Computed values

wurtzite AlN (P63mc), Sc on Al's site next to Si on Al's site, charge 0, spin 1/2, about C1 symmetry by r2SCAN on HSE06 geometries → summed spin population Σρ(Al) 0.35 electrons, summed spin population Σρ(N) 0.29 electrons, summed spin population Σρ(Sc) 0.34 electrons, summed spin population Σρ(Si) 0.01 electrons
In-Ga-O in the amorphous phase (In:Ga at. ratio 1:2), O atom (neighbours Ga at 1.85 Å (which has 4 O), Ga at 1.98 Å (5 O), In at 2.13 Å (5 O); 3.13 Å from the defect) at an O vacancy (charge 0; the missing O was bonded to 4 In; nearest metals In at 1.9 Å, In at 2.1 Å, In at 2.2 Å, Ga at 3.3 Å and In at 3.6 Å), broadening = 1 eV, energy calibrated to expt. ZnO peak by LAK with a full core hole on r2SCAN geometries (remark: not checked against measurements; a learned potential made the glass) → O K-edge XANES peak height (absolute cross section, peak 1 of 4) 0.97 Mb, O K-edge absorption cross section at the 2nd of 4 peaks 1.00 Mb, σ_abs at the 3rd of 4 O K-edge peaks 0.49 Mb, O K-edge XAS intensity at the top of peak 4 of 4 (as a cross section) 0.41 Mb
Mo₂C (Pbcn, #60), substitutional Ca impurity at the Mo site (Ca_{Mo}) by RPBE on r2SCAN geometries (remark: not checked against measurements) → Ca impurity formation energy, referenced to bulk Ca and bulk Mo 1.90 eV
BN (F-43m), Be on B's site next to Be on B's site, in its lowest form at each charge by DD-r2SCAN (remark: the pair may not be bound; not checked against measurements) → lowest principal value of the force dipole tensor at defect charge q = -2, Fermi level at the top of the valence band (positive when it dilates the crystal) 13.7 eV, second-largest principal value of the elastic dipole tensor Pij at q = -2 with the Fermi level at the valence band edge (positive sign for expansion) 15.1 eV, P_max(q = -2, EF = E_VBM), largest eigenvalue of the elastic dipole tensor (positive = expansion) 16.1 eV
ruthenium(0001) carrying a quarter monolayer of oxygen in hcp hollows, (2×2), band of the antisymmetric Ti-O stretch of O bonded to three Ru and Ti (mixed with the Ru-O stretch of O bonded to three Ru and Ti; one mode per cell) at the reacting site after the step TiCl4 → TiCl3* + Cl*, simulation cell of 1.0 nm² by PBEsol (remark: not checked against measurements; the product may have lower forms) → IR intensity per cell with the field normal to the surface 8.6 km/mol
interstitial carbon close to the interface of Al₂O₃ with the (0001) face of 4H-SiC, 4.4 Å into amorphous Al₂O₃ from interface 2 (C face, (0001̄), of 4H-SiC), bonded to 1 Al + 2 O at charge +2 and to 3 Al + 1 O at charge -2 by HISS (remark: one site in one model; a metastable level in HSE06; includes a wider rearrangement of the stack; not converged with the cell's size; the same calculation in HSE06 missed its lab check) → +2/+1 trap level above the valence band edge of 4H-SiC 2.30 eV, +1/0 trap level above the valence band edge of 4H-SiC 1.35 eV
single-layer H-WTe₂ atop polar single-layer CuInP₂S₆, √3×√3 on 1×1 cells, rotated by 30°, the polar layer strained to fit, as the polar layer's dipole switches from away from H-WTe2 to toward it by rev-vdW-DF2 with spin-orbit coupling (remark: not checked against measurements; rough, as the gap is nearly or fully closed) → change in the valence band offset (H-WTe2's edge minus the polar layer's) -0.276 eV, change in the mean electrostatic potential at H-WTe2's atoms relative to the polar layer's 0.401 V
GaAlSb2 (P-4m2), interstitial As, an ordered alloy by r2SCAN+rVV10 with HSE06 band edges (remark: a lower state may be missing; a charge may not be stable; such peaks were too low in GaN) → PL peak position for radiative hole capture by the -1 charge state 0.42 eV